Simulation summary

We ran r2SCAN ΔSCF on r2SCAN+rVV10 geometries on a surface Si atom (bonded to 2 Si, and to C of the adsorbate; 0.3 Å above the adsorbate-free surface's top heavy atom) beside intact adsorbed pyridine on clean silicon (111) surface with its 2×2 adatom–rest-atom reconstruction (coverage 0.65 per nm²) (remark: the real surface's full reconstruction is left out) and found that its E<sub>B</sub>(Si 2p3/2) (adsorbate-free surface E<sub>vac</sub> = 0, calibrated to one experimental line) is 104.37 eV, its Si 2p3/2 BE shift from the substrate signal is 0.29 eV, its initial-state component of the Si 2p3/2 binding energy shift with respect to the substrate line is 0.43 eV and its final-state contribution to the Si 2p3/2 core-level shift relative to the substrate peak is -0.14 eV.
When a surface Si atom (bonded to 4 Ni and Si, and to N of the adsorbate; 0.1 Å above the adsorbate-free surface's top heavy atom; one of 2 alike) beside intact adsorbed Hf(NMe2)4 on clean NiSi(010) surface (indexed in Pnma with b as the shortest axis) (coverage 0.44 per nm²) is calculated with r2SCAN ΔSCF on r2SCAN+rVV10 geometries (remark: its lab check passed, but had no case like this; the thin slab distorts; the surface is metastable, as it has a lower form; partly dissociated, with a bond stretched by over 18%), the Si 2p3/2 core-level binding energy (CLBE, Fermi-level reference, aligned to one measured peak) is 99.68 eV, the Si 2p3/2 BE shift from the substrate signal is 0.11 eV, the initial-state component of the Si 2p3/2 binding energy shift with respect to the substrate line is 0.01 eV and the final-state contribution to the Si 2p3/2 core-level shift relative to the substrate peak is 0.10 eV.
We ran PBEsol ΔSCF on r2SCAN+rVV10 geometries on a Si atom (in Cl4H3N2Si2; bonded to 3 Cl and Si) of the adsorbed product of the step N-Si(SiCl3)Cl2* + N2H4 → N-Si(SiCl3)Cl(NHNH2)* + HCl (earlier: Si2Cl6 binds at N-H and loses Cl as HCl; SiCl3 = trichlorosilyl) on Si<sub>3</sub>N<sub>4</sub>(0001) (β phase, NH<sub>2</sub>: 6.0 nm⁻², NH: 6.0 nm⁻²) (coverage 0.67 per nm²) (remark: its lab check passed, but had no case like this; the product may have lower forms) and found that its E<sub>B</sub>(Si 2p3/2) (adsorbate-free surface E<sub>vac</sub> = 0, calibrated to one experimental line) is 107.10 eV and its Si 2p3/2 BE shift from the substrate signal is 2.55 eV.